We ran r2SCAN+rVV10 with HSE06 band edges on the tetragonal LaOBr (001)/cubic Si (100) heterointerface and found that its ΔE_v (LaOBr relative to Si) is -2.99 eV and its ΔE_c (LaOBr relative to Si) is 0.917 eV.
When Fm-3m MnSe(100) on F-43m GaAs(110), fit 2 is calculated with r2SCAN+rVV10 with HSE06 band edges, the ΔE_v (MnSe relative to GaAs) is -0.454 eV and the ΔE_c (MnSe relative to GaAs) is 0.437 eV.
We ran r2SCAN+rVV10 with HSE06 band edges on the trigonal SnS2 (0001)/tetragonal PtS (110) heterointerface and found that its ΔE_v (SnS2 relative to PtS) is -1.80 eV and its ΔE_c (SnS2 relative to PtS) is -1.09 eV.
We ran r2SCAN+rVV10 with HSE06 band edges on the perovskite CaSnO3 (010)/tetragonal BiOCl (001) heterointerface and found that its ΔE_v (CaSnO3 relative to BiOCl) is 1.52 eV and its ΔE_c (CaSnO3 relative to BiOCl) is 2.37 eV.
When Fm-3m KCl(100) on Fm-3m PbSe(100), fit 2 is calculated with r2SCAN+rVV10 with HSE06 band edges, the ΔE_v (KCl relative to PbSe) is -2.89 eV and the ΔE_c (KCl relative to PbSe) is 3.40 eV.
When the cubic GaSb (110)/cubic Y2O3 (110) heterointerface is calculated with r2SCAN+rVV10 with HSE06 band edges, the ΔE_v (GaSb relative to Y2O3) is 2.74 eV and the ΔE_c (GaSb relative to Y2O3) is -2.33 eV.
We ran r2SCAN+rVV10 with HSE06 band edges on the tetragonal AlGaAs2 (001) [zincblende (100)]/tetragonal BaWO4 (001) heterointerface and found that its ΔE_v (AlGaAs2 relative to BaWO4) is 4.36 eV and its ΔE_c (AlGaAs2 relative to BaWO4) is -0.105 eV.
When the tetragonal CuGaTe2 (110)/cubic CdS (110) heterointerface is calculated with r2SCAN+rVV10 with HSE06 band edges, the ΔE_v (CuGaTe2 relative to CdS) is 1.63 eV and the ΔE_c (CuGaTe2 relative to CdS) is 0.720 eV.